Simulation summary

| Crystal | Symmetry | System | Theory | Direction-averaged surface stress (tensile positive) [N/m] |
|---|---|---|---|---|
| LaRh3Si2 | Imma | (010) surface, ending in half a plane of LaRh over Si | r2SCAN | 1.5 |
| copper manganese arsenide (MnCuAs) | Pnma, orthorhombic | (001) face, terminated by Mn over As | r2SCAN | -0.1 |
| Sn4RhNiCa2(010) surface | Amm2, orthorhombic | terminated by Sn4RhNiCa2 over Sn4RhNiCa2 | r2SCAN | 1.8 |
| Ni8Co3(31-2) surface | C2/m, monoclinic | terminated by Ni8Co3 over Ni8Co3 | r2SCAN | 2.2 |